First-principles data

| Crystal | Space group | Case | Method | Cell volume per atom [Å3/atom] |
|---|---|---|---|---|
| cubic LiRh2As | Fm-3m, #225 | pressure: 3 GPa | optB88-vdW | 12.9 |